Computed values

We ran r2SCAN meta-GGA on In$_{4}$Ga$_{2}$PAs$_{5}$ (space group #6) and found that its formation energy is -0.40 eV/atom.

When Zr$_{12}$AlIn$_{5}$N$_{6}$ (space group #189) is calculated with DFT (PBEsol), the formation energy is -1.23 eV/atom.

When bismuthinite (Bi$_{2}$S$_{3}$) (space group #62) is calculated with PET-OMAD-S+D3(BJ) (machine-learned potential), the formation energy is -0.55 eV/atom. Experimentally, it has a formation enthalpy of -143.1 kJ/mol (bismuthinite).

When Ba$_{2}$ScBiO$_{6}$ (space group #148) is calculated with SOGGA, the formation energy is -2.51 eV/atom.

When Ga$_{7}$Al$_{3}$ (space group #12) is calculated with PET-OMAD-S (machine-learned potential) (remark: doubtful: it relaxed to a cell whose proportions differ from the given one's by over 8%), the formation energy is 0.03 eV/atom.

We ran r2SCAN+SOC on Ti5NbAl2C4 (space group P-3m1) and found that its formation energy is -0.89 eV/atom.

We ran r2SCAN meta-GGA on La2Y4Sn3O2 (space group I4/mmm) and found that its formation energy is -1.75 eV/atom.

We ran DFT-LDA on BaTl2Mo2O8 (space group R-3m) (remark: doubtful: it includes the strain energy of another functional's geometry) and found that its formation energy is -2.26 eV/atom.